Q: What does r²SCAN+D4 give for InGaSb2 in C222?
A: The computed band gap is 0.00 eV.
Measurements on Ga0.5In0.5Sb (alloy, F-43m) find a band gap of 0.34 eV.

Task: estimate the DFT (PBEsol) result for GaAlBN3 in P3m1.
Answer: computed band gap 2.74 eV

Task: estimate the hybrid DFT (HSE06) result for InMnO3 in P6_3/mmc (-0.8% equibiaxial strain in (0001)) (remark: not the ground state).
Answer: computed band gap 0.00 eV

Q: What does PW91 give for InYSb2N4 in Pmm2?
A: The computed band gap is 0.00 eV.

Task: estimate the LAK result for TiNbCN in R3m (shear strain of +3.38% between the [1-100] and [0001] directions).
Answer: computed band gap 0.00 eV

Task: estimate the DFT (PBE) result for ordered In0.25Ga0.25Al0.5Sb in Pmm2 (pressure: 1 GPa).
Answer: computed band gap 0.42 eV

Q: What does PW91 give for ZrSiO4 in I41/amd (+3% biaxial strain in the (100) plane, other dimensions held)?
A: The computed band gap is 4.26 eV.
As measured, unstrained ZrSiO4 (body-centred tetragonal, I41/amd) has a band gap of 6.5 eV (approximate).

Q: What does DFT (PBE) give for AlBN2 in Cm (+4.5% uniaxial strain along [010], other dimensions held)?
A: The computed band gap is 2.50 eV.